DFT results

[r2SCAN+rVV10] monoclinic ZrO₂(-111) hydroxylated to 4.5 bridged OH groups/nm², Hf atom (in C10H10ClHf; bonded to Cl and 10 C, and to O of the surface) of reacted HfCp2Cl2 (split into C10H10ClHf (on O) and Cl (on Zr)), adsorbed at an areal density of 0.75/nm² (remark: other products may be lower): Hf–Cl bond length = 2.43 Å, length of the shortest hafnium–carbon bond = 2.47 Å, largest bonded Hf–C distance = 2.54 Å, Hf(adsorbate)-O(surface) bond distance = 2.01 Å, height relative to the topmost heavy atom of the surface before adsorption = 2.8 Å